Computed values

Q: What does PBEsol+DMFT at 600 K with a fixed double counting, paramagnetic give for Nb$_{4}$MnTe$_{4}$ (Ibam) (double counting: fixed, bands: pbesol, kelvin: 600)?
A: The E$_{g}$ (DMFT, paramagnetic) is 0.0 eV, the DMFT quasiparticle mass enhancement m*/m$_{b}$ is 1.53, the DMFT electronic specific heat coefficient per formula unit is 26.6 mJ/(mol K²), the maximum persistent local moment μ$_{loc}$ (one Cartesian component, paramagnetic DMFT) is 0.93 Bohr magnetons and the largest DMFT instantaneous on-site magnetic moment (z component) is 2.18 Bohr magnetons.

Q: What does r²SCAN+rVV10 give for Zr$_{2}$Sc$_{7}$S$_{11}$ (C2/m)?
A: The mass density is 3.72 g cm⁻³, the energy above the convex hull of competing phases is 37 meV/atom, the cohesive energy per atom is 5.90 eV atom⁻¹ and the DOS at E$_{F}$ is 0.33 per eV per atom.

Q: What does r²SCAN give for Na2Ca4Ni3ScO12 (C2)?
A: The E$_{f}$ is -2.2 eV atom⁻¹.

Q: What does r²SCAN+U give for RuNiSbO$_{6}$ (Cmmm)?
A: The calculated minimum direct energy gap is 0.80 eV.